Simulation summary

manganese tetraphosphide (C2/c) by DFT-r2SCAN → theoretical energy gap 0.00 eV [experimental value: MnP4 (monoclinic 8-layer (8L), C2/c): band gap 0.28 eV (single crystal, thermal gap, twice the resistivity activation energy, resistivity vs temperature)]